We ran GGA-PBEsol on tetragonal CdHgTe2 [P-4m2, #115] (+2% uniaxial strain along [100]) and found that its lattice parameter c is 6.390 Å, its density is 6.813 g/cm3, its ⟨d_NN⟩ is 2.819 Å, its shortest Hg nearest-neighbour distance is 2.824 Å, its longest Hg bond length in the first coordination shell is 2.832 Å and its ⟨ε_⊥⟩ is -0.708 %.

When hexagonal GaN [P63/mmc, #194] (at 2 GPa) is calculated with rev-vdW-DF2 (remark: doubtful), the lattice parameter c is 6.637 Å.

When trigonal TiMoN2 [P3m1, #156] (-4.5% biaxial strain in the (10-10) plane) is calculated with GGA-PBEsol, the lattice parameter c is 15.74 Å, the density is 7.842 g/cm3, the ⟨d_NN⟩ is 2.082 Å, the shortest Mo nearest-neighbour distance is 2.120 Å, the longest Mo bond length in the first coordination shell is 2.144 Å and the ε_⊥ (normal to the (10-10) plane) is 3.773 %.

We ran rev-vdW-DF2 on trigonal Sn2Ti2SSe7 [P3m1, #156] (+2.4% uniaxial strain along [11-20]) (remark: doubtful) and found that its lattice parameter c is 23.98 Å and its ⟨d_NN⟩ is 2.616 Å.

When rhombohedral BiNiO3 [R3c, #161] (+4.5% biaxial strain in the (11-20) plane) is calculated with GGA-PBE, the lattice parameter c is 14.03 Å, the density is 8.490 g/cm3, the ⟨d_NN⟩ is 2.051 Å, the shortest Ni nearest-neighbour distance is 1.952 Å, the longest Ni bond length in the first coordination shell is 2.097 Å and the ε_⊥ (normal to the (11-20) plane) is -3.872 %.

When 33R-SiC [R3m, #160] (-2% uniaxial strain along [1-100]) is calculated with LDA, the lattice parameter c is 82.90 Å, the density is 3.304 g/cm3, the ⟨d_NN⟩ is 1.859 Å, the shortest Si nearest-neighbour distance is 1.858 Å, the longest Si bond length in the first coordination shell is 1.884 Å and the ⟨ε_⊥⟩ is 0.321 %. Measurements on unstrained SiC (33R, R3m) find a = 3.08, c = 83.1 Å. Measurements on unstrained SiC (α (hexagonal), P63mc) find a density of 3.21 g/cm³.

We ran GGA-PBEsol on AuCdSn2 [P-3m1] (-1.5% biaxial strain in the (10-10) plane) and found that its lattice parameter c is 5.524 Å, its density is 9.375 g/cm3, its ⟨d_NN⟩ is 2.800 Å, its shortest Sn nearest-neighbour distance is 2.837 Å, its longest Sn bond length in the first coordination shell is 3.063 Å and its ε_⊥ (normal to the (10-10) plane) is 1.952 %.

We ran r²SCAN on rhombohedral Li3Ag3Sn2 [R3m, #160] (+0.5% uniaxial strain along [1-100]) and found that its lattice parameter c is 22.80 Å, its density is 6.803 g/cm3, its ⟨d_NN⟩ is 2.813 Å, its shortest Sn nearest-neighbour distance is 2.799 Å, its longest Sn bond length in the first coordination shell is 3.367 Å and its ⟨ε_⊥⟩ is -0.311 %.

When monoclinic Sn2Te2SeS [Pm, #6] is calculated with GGA-PBE (remark: doubtful), the lattice parameter c is 6.941 Å.

When CsSnI2Br perovskite [P4/mmm] (+2% uniaxial strain along [100]) is calculated with GGA-PBEsol, the lattice parameter c is 5.739 Å, the density is 4.354 g/cm3, the ⟨d_NN⟩ is 3.238 Å, the shortest I nearest-neighbour distance is 3.085 Å, the longest I bond length in the first coordination shell is 3.152 Å and the ⟨ε_⊥⟩ is -0.192 %.

We ran GGA-PBEsol on tetragonal Ba2ZrNbO6 [P4/mmm, #123] (-1.6% biaxial strain in the (100) plane) and found that its lattice parameter c is 8.134 Å, its density is 6.701 g/cm3, its ⟨d_NN⟩ is 2.194 Å, its shortest Zr nearest-neighbour distance is 2.029 Å, its longest Zr bond length in the first coordination shell is 2.082 Å and its ε_⊥ (normal to the (100) plane) is 0.961 %.

When Sc2BiAlO6 [P-6m2] (at 16 GPa) is calculated with LDA (remark: doubtful), the lattice parameter c is 11.19 Å.

We ran LDA on rhombohedral CdZnSn2O6 [R3, #146] (-0.75% biaxial strain in the (10-10) plane) and found that its lattice parameter c is 14.11 Å, its density is 7.231 g/cm3, its ⟨d_NN⟩ is 2.040 Å, its shortest O nearest-neighbour distance is 2.014 Å, its longest O bond length in the first coordination shell is 2.266 Å and its ε_⊥ (normal to the (10-10) plane) is 0.709 %.

We ran GGA-PBE on tetragonal Cs2Sn2Cl3Br3 [P4mm, #99] (+1.6% uniaxial strain along [100]) and found that its lattice parameter c is 11.51 Å, its density is 3.638 g/cm3, its ⟨d_NN⟩ is 3.077 Å, its shortest Sn nearest-neighbour distance is 2.702 Å, its longest Sn bond length in the first coordination shell is 3.009 Å and its ⟨ε_⊥⟩ is -0.234 %.

When trigonal AlBN2 [P3m1, #156] is calculated with PBE+D3(BJ) (remark: doubtful), the lattice parameter c is 20.46 Å.

We ran GGA-PBE on trigonal CuGaS2 [P3m1, #156] (-1% biaxial strain in the (10-10) plane) and found that its lattice parameter c is 6.166 Å, its density is 4.255 g/cm3, its ⟨d_NN⟩ is 2.260 Å, its shortest S nearest-neighbour distance is 2.220 Å, its longest S bond length in the first coordination shell is 2.427 Å and its ε_⊥ (normal to the (10-10) plane) is 0.909 %. When unstrained CuGaS2 (chalcopyrite, I-42d) is measured, the density is 4.35 g/cm³.

When Pb2SnSe2Te [I4mm] (-2.25% uniaxial strain along [100]) is calculated with GGA-PBEsol, the lattice parameter c is 18.55 Å, the density is 7.730 g/cm3, the ⟨d_NN⟩ is 2.997 Å, the shortest Se nearest-neighbour distance is 2.949 Å, the longest Se bond length in the first coordination shell is 3.192 Å and the ⟨ε_⊥⟩ is 0.749 %.

We ran GGA-PBEsol on CsPbBr2I [P4/mmm] (+1.6% biaxial strain in the (100) plane) and found that its lattice parameter c is 6.383 Å, its density is 4.659 g/cm3, its ⟨d_NN⟩ is 3.244 Å, its shortest Pb nearest-neighbour distance is 2.929 Å, its longest Pb bond length in the first coordination shell is 3.192 Å and its ε_⊥ (normal to the (100) plane) is -0.385 %.

When tetragonal Nb2Cr2CN [P4mm, #99] (-3% uniaxial strain along [100]) is calculated with GGA-PBEsol, the lattice parameter c is 7.246 Å, the density is 7.997 g/cm3, the ⟨d_NN⟩ is 2.042 Å, the shortest N nearest-neighbour distance is 1.981 Å, the longest N bond length in the first coordination shell is 2.268 Å and the ⟨ε_⊥⟩ is 0.807 %.

We ran GGA-PBEsol on hexagonal Hf3Ru3As2P [P-6, #174] (+3% biaxial strain in the (11-20) plane) and found that its lattice parameter c is 3.979 Å, its density is 11.73 g/cm3, its ⟨d_NN⟩ is 2.537 Å, its shortest Hf nearest-neighbour distance is 2.716 Å, its longest Hf bond length in the first coordination shell is 3.553 Å and its ε_⊥ (normal to the (11-20) plane) is -2.417 %.

When h-BN (+2% uniaxial strain along [11-20]) is calculated with rev-vdW-DF2, the lattice parameter c is 6.591 Å, the density is 2.254 g/cm3, the ⟨d_NN⟩ is 1.450 Å, the shortest N nearest-neighbour distance is 1.450 Å, the longest N bond length in the first coordination shell is 1.467 Å and the ⟨ε_⊥⟩ is -0.175 %. Experiment gives unstrained BN (hexagonal, P63/mmc) a density of 2.2 g/cm³. Experiment gives unstrained BN (hexagonal, graphite-like (B12), P63/mmc) a = 2.51, c = 6.69 Å.

We ran GGA-PBEsol on Ge5SiN8 [R-3m] (+1% biaxial strain in the (10-10) plane) and found that its lattice parameter c is 14.24 Å, its density is 6.086 g/cm3, its ⟨d_NN⟩ is 1.917 Å, its shortest Ge nearest-neighbour distance is 1.889 Å, its longest Ge bond length in the first coordination shell is 2.007 Å and its ε_⊥ (normal to the (10-10) plane) is -0.448 %.

When rhombohedral RuCo2NiSi4 [R-3m, #166] (-2.4% uniaxial strain along [11-20]) is calculated with GGA-PBE, the lattice parameter c is 19.92 Å, the density is 7.119 g/cm3, the ⟨d_NN⟩ is 2.401 Å, the shortest Si nearest-neighbour distance is 2.378 Å, the longest Si bond length in the first coordination shell is 2.987 Å and the ⟨ε_⊥⟩ is 0.958 %.

When tetragonal CdHg4Te5 [I-4m2, #119] (+1.5% biaxial strain in the (100) plane) is calculated with GGA-PBE, the lattice parameter c is 33.54 Å, the density is 6.890 g/cm3, the ⟨d_NN⟩ is 2.890 Å, the shortest Cd nearest-neighbour distance is 2.881 Å, the longest Cd bond length in the first coordination shell is 2.896 Å and the ε_⊥ (normal to the (100) plane) is -1.227 %.

We ran GGA-PBE on rhombohedral Ba2OTe [R-3m, #166] (-0.75% biaxial strain in the (11-20) plane) and found that its lattice parameter c is 22.32 Å, its density is 5.584 g/cm3, its ⟨d_NN⟩ is 2.997 Å, its shortest Te nearest-neighbour distance is 3.387 Å, its longest Te bond length in the first coordination shell is 3.411 Å and its ε_⊥ (normal to the (11-20) plane) is 1.238 %.

When rhombohedral InAl3Sb4 [R3m, #160] is calculated with LDA (remark: doubtful), the lattice parameter c is 42.89 Å.

When hexagonal WN [P63mc, #186] (+2.4% biaxial strain in the (10-10) plane) is calculated with GGA-PBEsol, the lattice parameter c is 6.570 Å, the density is 13.87 g/cm3, the ⟨d_NN⟩ is 2.035 Å, the shortest N nearest-neighbour distance is 2.035 Å, the longest N bond length in the first coordination shell is 2.088 Å and the ε_⊥ (normal to the (10-10) plane) is -2.576 %. Experiment gives unstrained WN (phase not stated) a density of 15940 kg/m³, or 15.94 g/cm³.

When rhombohedral Nb4VC5 [R-3m, #166] (+2% biaxial strain in the (11-20) plane) is calculated with GGA-PBEsol, the lattice parameter c is 38.62 Å, the density is 7.375 g/cm3, the ⟨d_NN⟩ is 2.192 Å, the shortest Nb nearest-neighbour distance is 2.218 Å, the longest Nb bond length in the first coordination shell is 2.263 Å and the ε_⊥ (normal to the (11-20) plane) is -1.227 %.

When RbC8 [P6/mmm] (-3% biaxial strain in the (0001) plane) is calculated with GGA-PBE (remark: doubtful), the lattice parameter c is 6.322 Å, the density is 2.367 g/cm3, the shortest Rb nearest-neighbour distance is 3.454 Å, the longest Rb bond length in the first coordination shell is 3.454 Å and the ε_⊥ (normal to the (0001) plane) is 8.393 %.

When rhombohedral PbTiO3 [R3m, #160] is calculated with GGA-PBE (remark: doubtful), the lattice parameter c is 7.041 Å.

We ran GGA-PBEsol on Pb2HfSnO6 [I4/m] (+1.6% biaxial strain in the (100) plane) and found that its lattice parameter c is 8.387 Å, its density is 9.729 g/cm3, its ⟨d_NN⟩ is 2.187 Å, its shortest Pb nearest-neighbour distance is 2.654 Å, its longest Pb bond length in the first coordination shell is 3.207 Å and its ε_⊥ (normal to the (100) plane) is -1.406 %.

We ran GGA-PBEsol on Mg3Cd2O5 [I4/mmm] (+2.4% biaxial strain in the (100) plane) and found that its lattice parameter c is 22.77 Å, its density is 5.446 g/cm3, its ⟨d_NN⟩ is 2.181 Å, its shortest Mg nearest-neighbour distance is 2.076 Å, its longest Mg bond length in the first coordination shell is 2.332 Å and its ε_⊥ (normal to the (100) plane) is -1.662 %.